Simulation summary

Compound	Symmetry	Functional	Result
Ge₂Si₃C₃Sn₂	R3m	LDA	E_form 0.46 eV per atom
SrAgMnAs2	I-4m2	SevenNet-0 (machine-learned potential)	B0 56 GPa